crystal & theory & φ$_{Bn}$ [eV] \\
\hline
In(101) on ScPO4(100) (zircon structure) & r2SCAN+rVV10 with HSE06 band edges & 1.82 \\